Relaxed structures from a DFT study of these cases:
- a 2-atom Mg cluster on bare TiN(100)
- a single Mg adatom on bare TiN(100)
- a 3-atom Mg cluster on bare TiN(100)
- a 4-atom Mg cluster on bare TiN(100)
- a 5-atom Mg cluster on bare TiN(100)
- a 6-atom Mg cluster on bare TiN(100)

They can include metastable forms and reference structures, such as a clean host or a free molecule. Learned potentials proposed many of the starting structures, and made any amorphous part.

A slab (Mg6N52Ti52), relaxed in PBEsol with the first 52 atoms held:
110
Lattice="10.77 0 0 0 10.77 0 0 0 24.9" pbc="T T F"
N 0 0 2
Ti 2.071 0.414 2
N 4.142 0.828 2
Ti 6.214 1.243 2
N 8.285 1.657 2
Ti 10.356 2.071 2
N 1.657 2.485 2
Ti 3.728 2.9 2
N 5.799 3.314 2
Ti 7.87 3.728 2
N 9.942 4.142 2
Ti 1.243 4.556 2
N 3.314 4.971 2
Ti 5.385 5.385 2
N 7.456 5.799 2
Ti 9.527 6.214 2
N 0.828 6.628 2
Ti 2.9 7.042 2
N 4.971 7.456 2
Ti 7.042 7.87 2
N 9.113 8.285 2
Ti 0.414 8.699 2
N 2.485 9.113 2
Ti 4.556 9.527 2
N 6.628 9.942 2
Ti 8.699 10.356 2
Ti 0 0 4.112
N 2.071 0.414 4.112
Ti 4.142 0.828 4.112
N 6.214 1.243 4.112
Ti 8.285 1.657 4.112
N 10.356 2.071 4.112
Ti 1.657 2.485 4.112
N 3.728 2.9 4.112
Ti 5.799 3.314 4.112
N 7.87 3.728 4.112
Ti 9.942 4.142 4.112
N 1.243 4.556 4.112
Ti 3.314 4.971 4.112
N 5.385 5.385 4.112
Ti 7.456 5.799 4.112
N 9.527 6.214 4.112
Ti 0.828 6.628 4.112
N 2.9 7.042 4.112
Ti 4.971 7.456 4.112
N 7.042 7.87 4.112
Ti 9.113 8.285 4.112
N 0.414 8.699 4.112
Ti 2.485 9.113 4.112
N 4.556 9.527 4.112
Ti 6.628 9.942 4.112
N 8.699 10.356 4.112
N 0 0 6.227
N 4.142 0.828 6.236
Ti 6.212 1.236 6.193
N 8.284 1.659 6.23
Ti 10.361 2.066 6.193
N 1.658 2.486 6.231
Ti 3.726 2.892 6.195
N 5.798 3.313 6.213
Ti 7.868 3.741 6.192
N 9.941 4.143 6.233
Ti 1.24 4.561 6.187
N 3.316 4.97 6.213
Ti 5.394 5.389 6.198
N 7.456 5.802 6.236
N 0.826 6.627 6.236
Ti 2.892 7.047 6.191
N 4.971 7.456 6.23
N 9.114 8.284 6.224
N 2.486 9.112 6.227
Ti 4.561 9.531 6.2
N 6.629 9.941 6.238
Ti 2.069 0.406 6.251
Ti 9.52 6.225 6.253
Ti 7.054 7.87 6.253
Ti 0.41 8.698 6.251
Ti 8.701 10.342 6.252
Ti 10.763 0.035 8.241
Ti 4.165 0.841 8.236
Ti 8.266 1.698 8.211
Ti 1.663 2.527 8.222
Ti 5.788 3.31 8.195
Ti 9.95 4.105 8.216
Ti 3.329 4.963 8.193
Ti 0.873 6.59 8.248
Ti 4.939 7.445 8.214
Ti 2.525 9.09 8.242
N 10.352 2.092 8.342
N 3.736 2.914 8.335
N 1.258 4.544 8.348
N 5.374 5.369 8.343
Ti 7.427 5.761 8.261
N 7.029 7.864 8.346
Ti 9.123 8.285 8.253
N 0.428 8.695 8.339
N 4.559 9.526 8.343
Ti 6.592 9.965 8.26
N 2.063 0.419 8.355
N 6.201 1.257 8.351
N 7.861 3.718 8.351
N 9.534 6.197 8.351
N 2.914 7.029 8.351
N 8.697 10.376 8.362
Mg 2.089 0.344 10.493
Mg 9.508 6.253 10.505
Mg 7.019 7.876 10.511
Mg 0.495 8.636 10.524
Mg 8.748 10.305 10.516
Mg 9.068 8.277 12.76
